Calculated properties

formula; system; functional; remark; log K value for the reaction at 25 °C; ΔrG° at 25 °C [kJ mol⁻¹]
the aqueous equilibrium [TeO(OH)5]⁻ + C6H6O2 ⇌ [TeO(C6H4O2)(OH)3]⁻ + 2 H2O; ligand, in any protonation state: catecholate; ωB97M-V/SMD//B3LYP-D4 with no outer waters; not checked against measurements, and ωB97M-V/SMD's mean absolute error on binding constants is 8.1 log units; 5.1; -29.1